[ωB97M-V//ωB97X-D3(BJ)] formation of RhH2(CH2CHCH2)(CO)2 from Rh(CH2CHCH2)(CO)2 and H2 by gas-phase oxidative addition (remark: this method missed its lab check on transition metals' reaction enthalpies; a species has a lower, rearranged form): 298 K reaction enthalpy = 27.3 kJ mol⁻¹, ΔG_r at 1 bar and 100 °C = 71.2 kJ mol⁻¹, ΔG_r at 1 bar and 200 °C = 83.2 kJ mol⁻¹, ΔG_r at 1 bar and 300 °C = 95.3 kJ mol⁻¹, ΔG_r at 1 bar and 400 °C = 107.5 kJ mol⁻¹
[r2SCAN+rVV10] O at the CSL interface of Cu(111) with two graphene layers, one solute atom per 0.66 nm², matched at 12:13 surface cells, rotated by 16.1°, graphene strained by -1.5% and -1.5% (remark: not checked against measurements; an idealized interface, with no sites tried inside the graphene): free-surface segregation energy from an interstitial site in bulk Cu (negative if bound) (solute on the graphene fracture surface) = 1.15 eV
[rev-vdW-DF2] clean Mo(110) single-crystal surface, ordered monolayer of the thiol C11H22S (R-SH → RS* + ½ H2, R = undec-10-enyl) (remark: not checked against measurements; a small difference, which magnifies errors): energy change per molecule added on taking the packing density from 3.58 to 4.09 per nm² (negative if energy is released) = -3.1 eV, energy change per molecule added on taking the packing density from 4.09 to 4.77 per nm² (negative if energy is released) = -3.2 eV
[ωB97M-V//ωB97X-D3(BJ)] the gas-phase dissociation InMe(CF3)⁺ → In(CF3)⁺ + CH3 (remark: not checked against measurements): dissociation energy D_0 = 2.30 eV
[scalar-relativistic r2SCAN] Fe + Lu system (two neutral atoms in free space), lowest electronic state found, classical scattering by the repulsive part of the potential, Lu striking Fe at rest, by laboratory energy (remark: not checked against measurements): elastic stopping cross section at 413 eV = 571 eV Å², elastic stopping cross section at 1240 eV = 1140 eV Å², elastic stopping cross section at 4133 eV = 2260 eV Å², elastic stopping cross section at 12399 eV = 3770 eV Å²
[RPBE//rev-vdW-DF2] CH4 on Al/Ni-terminated NiAl(110) at an initial Al adatom coverage of 12.8 × 10¹⁴ cm⁻², 0.94 nm² cell (remark: the same calculation in rev-vdW-DF2 missed its lab check on clean surfaces): E_ad (negative = bound) = 0.04 eV, adsorption energy difference from the bare surface (positive if weaker) = -0.01 eV
[PBEsol + SOC + Landauer transport] hcp-Hf (32-52) twin GB (remark: the same calculation in r2SCAN missed its lab check; a lower structure may exist; may depend on the cell's size): ASR (area-specific resistance) = 2.39 fΩ m², average electron reflection coefficient = 54.9 %, Landauer G/A = 0.2300 ×10¹⁵ S/m²
[r2SCAN+rVV10] one Sc atom on free-standing monolayer graphene with a V2 defect singly H-terminated at all 4 rim sites, where it lands: Sc Bader charge = 1.65 e, atomic moment of scandium by Hirshfeld analysis = 0.00 μB, total magnetic moment = 0 μB, d_min(Sc–H) = 2.12 Å, d_min(Sc–C) = 2.24 Å
[PBEsol ΔSCF on r2SCAN+rVV10 geometries] hydroxyl-covered (0001) face of alpha-Al2O3 bearing 15.3 bridged OH groups per square nanometre, surface O atom (bonded to 2 Al, and to Ru of the adsorbate; accepting an H bond from O; 0.1 Å below the adsorbate-free surface's top heavy atom) beside the adsorbed product of the step O-H* + RuCp2 → O-Ru(C5H5)* + CpH, coverage 0.73 per nm² (remark: its lab check passed, but had no case like this; the product may have lower forms): oxygen 1s ionisation energy referred to the adsorbate-free surface's vacuum level after calibration against a single measured line = 533.16 eV, binding energy offset of the oxygen 1s photoemission peak from the substrate's own peak = -1.18 eV
[r2SCAN+rVV10//rev-vdW-DF2] surface step WO2Cl2* + Zn* → WO2Cl* + ZnCl* on the (110) face of tungsten (remark: this method puts whole depositions too far uphill; a pose with a barely broken bond is lower): reaction energy relative to isolated adsorbed species, without coadsorbate interactions = -0.18 eV
[HSE06-D3(BJ)//r2SCAN+rVV10] non-crystalline SiO2 with 4.1 surface OH groups per square nanometer, MoCl5 adsorbed, 1.45 nm² cell (remark: not checked against measurements; one patch of a glass that a learned potential made; the slab has a lower form): molecular adsorption energy (negative if bound) = -1.15 eV
[PBE0-D3(BJ)//ωB97X-D3(BJ)] gas-phase dissociative ionization e⁻ + PMe2(iPr) → PMe(iPr)⁺ + CH3 + 2 e⁻ (remark: not checked against measurements): 0 K thermochemical threshold energy = 10.36 eV
[TASK on r2SCAN geometries] Ga-substituted 4H-SiC (P63mc, dopant concentration 7.6×10²⁰ cm⁻³, 1.56% of C positions), periodic array of neutral dopants, site beside 4 Si (hexagonal), at the undoped r2SCAN lattice, site symmetry 3m, no spin-orbit coupling (remark: not checked against measurements; another form is close in energy, and other methods may prefer it): calculated mean energy of the in-gap dopant band (majority spin, VBM = 0) = 0.87 eV, calculated lowest energy of the dopant-induced majority-spin band in the gap, referenced to the top of the valence band = 0.63 eV, calculated top of the spin-up (majority) in-gap impurity band, referenced to the valence band top = 1.14 eV, proportion of majority-spin in-gap impurity band states occupied by electrons = 100 %, degree of localisation on Ga of the majority-spin impurity band in the gap = 30 %, degree of localisation of the majority-spin in-gap impurity band on the atoms neighbouring Ga = 23 %
[r2SCAN with semicore states] a-In-Zn-O (cation ratio In:Zn = 5:1), O atom (bonded to 4 In at 2.11 to 2.34 Å), defect-free, quenched sample 1 (remark: such values missed their lab check; a learned potential made the glass): C_Q(¹⁷O) = 2.70 MHz
[rev-vdW-DF2] reaction 49/6 NiAl(s) + Ni(CO)4(g) → 11/6 Ni5Al3(s) + 4/3 Al2O3(s) + 4 C(s) (remark: this method missed its lab check, putting depositions too far uphill): electronic contribution to the reaction energy = -13.51 eV, reaction free energy at 200 °C with each gas at 1 bar = -11.48 eV, reaction free energy at 300 °C with each gas at 1 bar = -11.09 eV, reaction free energy at 400 °C with each gas at 1 bar = -10.68 eV
[PBEsol on r2SCAN+rVV10 geometries] Ruddlesden-Popper phase Sr2HfO4, (001) film at +2% biaxial strain, space group P42/ncm, the ideal Ruddlesden-Popper cell's axes a ≤ b (remark: not checked against measurements): mean Born effective charge Z*_aa of Sr = 2.35 e, average Sr Born charge Z* parallel to b = 2.35 e, mean Born effective charge Z*_cc of Sr = 2.62 e, mean Born effective charge Z*_aa of Hf = 5.58 e, average Hf Born charge Z* parallel to b = 5.58 e, mean Born effective charge Z*_cc of Hf = 4.94 e
[RPBE on r2SCAN geometries] B on Ta's site in amorphous Ta2N, mean over sites (remark: not checked against measurements; a learned potential made the glass): substitution energy with bulk B and bulk Ta as reference states = 1.07 eV
[harmonic transition-state theory on rev-vdW-DF2] Mo(CO)6(ads) → Mo(CO)5(ads) + CO(ads) on hexagonal MoSi2(10-11) (Si termination) (remark: this method missed its lab check on barriers): log10 of the forward rate constant in s⁻¹ at 200 °C = 2.3, log10 of the forward rate constant in s⁻¹ at 300 °C = 3.9, log10 of the forward rate constant in s⁻¹ at 400 °C = 5.0, log10 of the reactive sticking coefficient at 300 °C = -9.4
[rev-vdW-DF2] (100) facet of TiN, N/Ti-terminated, with adsorbed CO, 1.07 nm² cell: surface work function at 7.5 adsorbates/nm² = 4.43 eV, mean atoms-in-molecules (Bader) net charge per adsorbate at 7.5 per square nanometre = -0.21 e, surface work function at 9.3 adsorbates/nm² = 4.57 eV, mean atoms-in-molecules (Bader) net charge per adsorbate at 9.3 per square nanometre = -0.21 e, surface work function at 11.2 adsorbates/nm² = 4.77 eV, mean atoms-in-molecules (Bader) net charge per adsorbate at 11.2 per square nanometre = -0.21 e
[r2SCAN+rVV10] La-substituted wurtzite Al0.67Sc0.33N (4.17% cation-site substitution), stress-free, one quasi-random Al30Sc16La2N48 cell, uniform polarization reversal through the layered hexagonal structure (remark: not checked against measurements): polarization switching barrier = 131.0 meV per formula unit, energy offset of the reversed-polarization state from the starting state, without dopant migration = 6.4 meV per formula unit, switched charge density along c divided by two (P_s) = 107.5 μC/cm²
[r2SCAN on PBEsol geometries] Ru (P63/mmc), Co on Ru's site at the prismatic ⟨a⟩ edge dislocation, Burgers vector 1/3⟨11-20⟩, line along [0001], glide plane (1-100), one defect per 8.5 Å of line (remark: this method missed its lab check in other metals): binding energy to the dislocation (positive = attractive) = 0.60 eV
[B3LYP-D4/C-PCM] the second transition state in the aqueous cleavage of the Si-Si bond of SiH2(OH)-SiH3 (a cluster model of silicon) by F⁻, 3 further explicit waters, etchant at 1 mol/L, associative path; at this point: Si-Si breaks: Si–Si_LG distance (LG: leaving group) = 3.087 Å, imaginary frequency magnitude = 85 1/cm
[HSE06] H interstitial close to the Si(001)/Al2O3 interface, 0.2 Å into the Si from interface 2, the lower (001) face of Si against Al2O3, bonded to 1 O at charge +1, bonded to 1 Si at charge -1, Fermi level at the VBM of Si, against H2 molecules (remark: one site in one model; not checked against measurements): formation energy of the +1 charge state = 0.27 eV, formation energy of the 0 charge state = 1.22 eV, formation energy of the -1 charge state = 1.60 eV
[r2SCAN+rVV10 on rescaled r2SCAN geometries] Al3Sc (Pm-3m), F_i diffusion (remark: not checked against measurements): E_m (3D diffusion, without ZPE) = 0.60 eV, 3D diffusion barrier with r2SCAN zero-point correction = 0.59 eV
[r2SCAN+rVV10] substitutional defect Zr_W in an unsupported 2H-WSe2 sheet one monolayer thick: equilibrium charge state at midgap = -1 e
[r2SCAN ΔSCF] amorphous InGaZnO4 (cooled at 3 K/ps), O atom (of those within 4 Å) whose 1s level changes most at interstitial H (charge -1) (remark: not checked against measurements; a learned potential made the glass; most sites include a lasting rearrangement of the glass; most sites probably have a lower form): O 1s ΔBE spread (1σ over 28 sites) = 0.40 eV
[r2SCAN+rVV10] La-doped 180° (010) domain wall (La on the Hf site) in the polar orthorhombic Pca2_1 phase of HfO2, with the tetragonal pattern reversed and the polar layers in register, which is locally Pbca, charge -1, defect at (0, 0, 0) of the non-polar parent's cell, one defect per 106 Å² of wall, wall moving with oxygen crossing the cation plane (remark: not checked against measurements): barrier to domain-wall motion in the defect-free reference, same wall area = 1.570 eV
[HSE06] zinc blende GaAs, F substituting for As, charge +1, spin 1/2, about Cs symmetry, nucleus: Ga with 4 As at 2.45 to 2.46 Å, 4.04 Å from the atom with the most spin, mean of 2 alike (remark: this charge is never the stable one; the isotropic part lacks core polarization): ⁶⁹Ga principal hyperfine coupling constant (smallest in magnitude) = 90.5 MHz, ⁶⁹Ga A-tensor eigenvalue of intermediate magnitude = 92.3 MHz, largest-magnitude principal value of the ⁶⁹Ga hyperfine tensor = 108 MHz
[PBEsol ΔSCF on r2SCAN geometries] W(110)/a-Al2O3/W(110), O atom (bonded to 4 Al at 1.87 to 2.05 Å; 3.7 Å into the amorphous Al2O3 from the electrode's outer plane) in a stack (remark: atoms' shifts narrowly missed their lab check; one small model of the interface; the stack has a lower, rebuilt form; the shift's zero is unsure by a few tenths of an eV): O 1s peak shift toward higher binding energy from the average position in a-Al2O3 at 3 to 5.5 Å from the metal surface = 0.19 eV, initial-state O 1s binding-energy shift, referenced to the average in the a-Al2O3 at 3–5.5 Å from the metal = 0.34 eV, O 1s final-state shift vs. the mean BE in a-Al2O3 at 3–5.5 Å from the metal = -0.15 eV
[B2GP-PLYP-D3(BJ)//ωB97X-D3(BJ)] dissociative electron attachment to gas-phase AsBr3 yielding Br⁻ and AsBr2 (remark: not checked against measurements): 0 K thermochemical threshold energy = -0.71 eV
[harmonic transition-state theory on RPBE//rev-vdW-DF2] reaction of adsorbed Al(C2H5)3Br with adsorbed TiBr3 to give adsorbed Al(C2H5)2Br and adsorbed Ti(C2H5)Br3 on Al-terminated γ-TiAl(110) (remark: may include the slab's own magnetism): log10 of the site-normalized forward rate constant in s⁻¹ at unit coverages, 200 °C = 4.0, log10 of the site-normalized forward rate constant in s⁻¹ at unit coverages, 300 °C = 5.3, log10 of the site-normalized forward rate constant in s⁻¹ at unit coverages, 400 °C = 6.2
[LDA] P42/nmc tetragonal HfO2, Ca on 6.25% of cation sites, compensating O vacancies on 3.12% of O sites, clamped to the polar phase's (001) plane at 0% biaxial strain, in its own lowest orientation, one quasi-random Hf30Ca2O62 cell (remark: not checked against measurements; the tetragonal cell is distorted, and is tetragonal only on average): direction-averaged optical permittivity = 5.03